First-principles data

- B2AsP in Pna2_1, orthorhombic: HSE formation energy -0.3 eV/atom
- thallium indium sulfide-II: r2SCAN+rVV10 net magnetic moment 0.0 μB/atom
- K3CuO2 in P4_12_12, tetragonal: r2SCAN+U formation energy -1.2 eV/atom
- Sc5Pt2Au3PbSn2Bi2 in Imm2, orthorhombic, temperature: 300, bands: hse06, carriers: holes, doping: 19: phonons at Γ and the response to a field (r2SCAN) static permittivity, as AMSET was given it 24.9, polar phonon's effective energy 21 meV
- NaMnHTe in P-6m2, hexagonal: r2SCAN+rVV10 volume 19 Å³/atom
- Ca2HgSb2 in Cmc2_1, orthorhombic: r2SCAN+rVV10 net magnetic moment 0.0 μB/atom
- BeAlBS4 in I-4: r²SCAN formation energy -1.0 eV/atom
- Ca6N3IBr2 in P-3m1, trigonal: r²SCAN volume 21 Å³/atom